DFT results

- Ca3Hf2ZrAs6 (C2/m), neutral Ca vacancy (site 1 of 2), 36-atom cell: PBEsol density of states within about 0.4 eV of the Fermi level 0.242 states/eV per atom